First-principles data

- defect chalcopyrite zinc thiogallate: phonons at Γ and the response to a field (r2SCAN+rVV10) static dielectric constant used in AMSET 8.6, ħω_po 40 meV